Simulation summary

Within PET-OMat-S (machine-learned potential), Si substituting for Ga in GaAl3N4 (P3m1) (1 in 4) is found to have a substitution energy of -0.79 eV.
Sb substituting for Sn in HfSnSe4 (P-3m1) (1 in 4) was studied in PBE+D3(BJ) (remark: doubtful: the moment doesn't fit the electron count, so bands are partly filled on this k-mesh), where its cell spin magnetic moment equals 0.698 μB and its maximum spin magnetic moment on a single atom equals 0.076 μB.
Within WC, a (111) slab of nickel (Ni) (10.2 Å film) is found to have a DOS near EF (about ±0.2 eV) of 1.716 states/eV per atom, an electron spin polarization in an energy window around EF of -79.93 % and a maximum spin magnetic moment on a single atom of 0.703 μB.
Within revPBE+D3(BJ), rutile SnO2 (P42/mnm) (remark: doubtful: it includes the strain energy of another functional's geometry) is found to have a formation enthalpy of -1.74 eV per atom. When SnO2 (P42/mnm) is measured, the formation enthalpy is -580.7 kJ/mol, or -2.006 eV/atom (tetragonal, 298 K).
cubic VAg3 (Pm-3m) was studied in PBE, where its stiffness matrix element C11 equals 111.2 GPa, its stiffness matrix element C12 equals 85.11 GPa, its stiffness matrix element C44 equals 46.48 GPa, its Poisson's ratio (Voigt–Reuss–Hill average) equals 0.364, its longitudinal sound speed in the polycrystalline material equals 3.856 km s⁻¹ and its S-wave velocity of the polycrystalline material equals 1.783 km s⁻¹.
A (10-10) slab of wurtzite cadmium sulfide (P63mc) (3.6 Å film) was studied in PBE+D3(BJ), where its ionization potential (IP) equals 5.80 eV. When CdS (P63mc) is measured, the ionisation energy is 7.21 eV.
Within PBE, a Ti_Ga center in rhombohedral GaAlO3 (R3c) (1 in 8) is found to have a cell spin magnetic moment of 0.925 μB and a maximum spin magnetic moment on a single atom of 0.786 μB.
Within PBEsol, a Sb_Pb center in hexagonal PbGe3 (P63mc) (1 in 8) is found to have a DOS near EF (about ±0.4 eV) of 0.219 states/eV per atom.
A neutral Cd_Zn center (site 2 of 3) in monoclinic ordered Cd0.5Zn0.5O (Cm) (36-atom cell, from the pure elements) was studied in PBE, where its E_f equals 0.90 eV.
monoclinic silicon carbide (SiC) (Cm) was studied in r2SCAN (remark: doubtful), where its DOS near EF (about ±0.4 eV) equals 0.117 states/eV per atom.
Within PBEsol, the (001) surface of In2O3 (C2/c) (10.6 Å film) is found to have a conduction band minimum below the vacuum level of 4.97 eV. Experimentally, In2O3 (Ia-3) has an electron affinity of 4.45 eV.
Within PBEsol, a (11-20) slab of trigonal ordered Sn0.5Si0.5C (P3m1) (8.4 Å film) is found to have a conduction band minimum below the vacuum level of 4.50 eV.